DFT results

When orthopyroxene-type CoO3Si is calculated with r2SCAN+U, the net magnetic moment is 0.00 μB per atom. When Br5CGd2Y2 (space group C2/m) is calculated with r2SCAN+rVV10, the net magnetic moment is 0.03 μB per atom. We ran r2SCAN+U on SrAgCu2F8 (space group I-4) and found that its net magnetic moment is 0.08 μB per atom. When CeCoIn5 (space group P4/mmm) is calculated with DFT (r2SCAN), the net magnetic moment is 0.00 μB per atom. When NiPd12Cu3 (space group P4/mmm) is calculated with DFT (r2SCAN), the net magnetic moment is 0.20 μB per atom. When B2Co5GaSc2 (space group P4/mbm) is calculated with DFT (r2SCAN), the net magnetic moment is 0.00 μB per atom. When Ra3Tc2O9 (space group R-3m) is calculated with DFT (r2SCAN), the net magnetic moment is 0.14 μB per atom. When AlRuIrO6 (space group P-31c) is calculated with DFT (r2SCAN), the net magnetic moment is 0.21 μB per atom. When CePt4In (space group F-43m) is calculated with DFT (r2SCAN), the net magnetic moment is 0.00 μB per atom. We ran DFT (r2SCAN) on AuBa4 (space group I41/amd) and found that its net magnetic moment is 0.10 μB per atom. We ran DFT (r2SCAN) on Mg30NbO32Zn (space group P4/mmm) and found that its net magnetic moment is 0.05 μB per atom. When Ba3Cr2NbO9 (space group P-3m1) is calculated with r2SCAN+U, the net magnetic moment is 0.00 μB per atom. When Fe2Ni (space group Cmcm) is calculated with DFT (r2SCAN), the net magnetic moment is 2.19 μB per atom. When Ag2BaGaO4 (space group I222) is calculated with DFT (r2SCAN), the net magnetic moment is 0.00 μB per atom. We ran DFT (r2SCAN) on Fe25Si9 (space group P-3) and found that its net magnetic moment is 1.68 μB per atom. When CMn3Si (space group Cmcm) is calculated with DFT (r2SCAN), the net magnetic moment is 1.47 μB per atom. We ran DFT (r2SCAN) on Ce3Na3S8Ti (space group R-3m) and found that its net magnetic moment is 0.20 μB per atom. When BiGeLa3 (space group Cmcm) is calculated with r2SCAN+rVV10, the net magnetic moment is 0.20 μB per atom. We ran DFT (r2SCAN) on FeIr2Rh (space group I4/mmm) and found that its net magnetic moment is 0.87 μB per atom. We ran DFT (r2SCAN) on AgCrZrS4 (space group P21/m) and found that its net magnetic moment is 0.41 μB per atom. We ran DFT (r2SCAN) on MnIrP (space group Pnma) and found that its net magnetic moment is 1.18 μB per atom. When Mn2PaF11 (space group C2/c) is calculated with r2SCAN+U, the net magnetic moment is 0.00 μB per atom. When KAmO4 (space group C2/c) is calculated with DFT (r2SCAN), the net magnetic moment is 0.00 μB per atom. We ran r2SCAN+rVV10 on BeCsGdS3 (space group Cmcm) and found that its net magnetic moment is 0.00 μB per atom. When Sc2MgAl (space group P4/mmm) is calculated with DFT (r2SCAN), the net magnetic moment is 0.00 μB per atom. We ran DFT (r2SCAN) on IrLi3Mg2O6 (space group C2/m) and found that its net magnetic moment is 0.00 μB per atom. When Cl4CuKRb (space group P21/m) is calculated with r2SCAN+U+rVV10, the net magnetic moment is 0.00 μB per atom. When TaMn2Ga5 (space group I4/mmm) is calculated with DFT (r2SCAN), the net magnetic moment is 0.75 μB per atom. When Au2Pd5Pt5 (space group P-1) is calculated with DFT (r2SCAN), the net magnetic moment is 0.22 μB per atom. When La12Cu10O31 (space group C2) is calculated with DFT (r2SCAN), the net magnetic moment is 0.00 μB per atom. We ran DFT (r2SCAN) on CCo2GeSnY2 (space group Cm) and found that its net magnetic moment is 0.00 μB per atom. When Pd8SnV2 (space group C2/m) is calculated with DFT (r2SCAN), the net magnetic moment is 0.00 μB per atom.